Calculated properties

We ran MS1 on Ti2Mo2C3 (R-3m) (remark: doubtful: it includes the strain energy of another functional's geometry) and found that its formation energy is -0.25 eV per atom.
We ran LDA on Ba2CdS3 (Pnma) (remark: doubtful: it includes the strain energy of another functional's geometry) and found that its formation energy is -1.74 eV per atom.
When SrAg2SnS4 (I222) is calculated with r2SCAN, the formation energy is -0.88 eV per atom.
When ordered Hf0.75Zr0.25Se2 (R-3m) is calculated with LDA (remark: doubtful: it includes the strain energy of another functional's geometry), the formation energy is -1.35 eV per atom.
We ran HSE06 on Pd2CuSn (Fm-3m) (remark: doubtful: it includes the strain energy of another functional's geometry) and found that its formation energy is -0.58 eV per atom.
When Tl2Ga2S3Se (R3m) is calculated with HSE06+D3(BJ) (remark: doubtful: it includes the strain energy of another functional's geometry), the formation energy is -0.45 eV per atom.
We ran rVV10 on BaMgPb (P4/nmm) and found that its formation energy is -0.46 eV per atom.
When HfTa3C2 (C2/m) is calculated with r2SCAN, the formation energy is -0.72 eV per atom.
We ran HSE06 on CaPd4In2Sn (R-3m) and found that its formation energy is -0.75 eV per atom.
When MgTiRh4Zn2 (I-4m2) is calculated with r²SCAN+SOC (remark: doubtful: it includes the strain energy of another functional's geometry), the formation energy is -0.67 eV per atom.
We ran MACE-MPA-0 (machine-learned potential) on Ti3NbSe8 (P-6m2) (remark: doubtful: it includes the strain energy of another functional's geometry) and found that its formation energy is -0.98 eV per atom.
We ran SevenNet-l3i5 (machine-learned potential) on TmMg3 (Pm-3m) and found that its formation energy is -0.03 eV per atom.